Calculated properties

HSE gives Co substituting for Ir in Mg3Y3Ir2Al (P31m) (1 in 6) a near-Fermi-level density of states (DOS, window half-width ≈ 0.4 eV) of 0.514 states/eV per atom.